Computed values

YCo2Sb2 [I4/mmm]; r2SCAN; lowest zone-center optical phonon frequency (negative if imaginary) 74.27 cm-1